Computed values

Formula; Symmetry; Theory; Magnetic moment [μB/atom]
NbSbO4; C2/c, No. 15; r²SCAN; 0.0
SrCaZr10Bi2N5; Cmcm; r²SCAN; 0.0
NaCd26Se26I; F-43m, No. 216; HSEsol; 0.0
TiSnF8; Cmmm, No. 65; r2SCAN+rVV10; 0.0
MnSnTe2; R-3m, No. 166; r2SCAN+rVV10; 0.0
alumina; Pm, No. 6; r²SCAN; 0.0
ThRu2P2; P3221; r²SCAN; 0.0
Lu7Pt16Cu8Be; P4/mmm, No. 123; r²SCAN; 0.0
Ta4RePt2; I4/mmm, No. 139; GGA-PBEsol; 0.0
Nb2InB; Cmcm; r²SCAN; 0.0
CuPdTe2; R3m, No. 160; optB86b-vdW; 0.0
BaSiO3; P212121; r²SCAN; 0.0
NaInSn3Se2S6; P-3m1, No. 164; r2SCAN+rVV10; 0.0
Hf6Nb2C7; Fm-3m, No. 225; r²SCAN; 0.0
Zr2S; Pnma, No. 62; r2SCAN+rVV10; 0.0
PS; P21/c; r2SCAN+rVV10; 0.0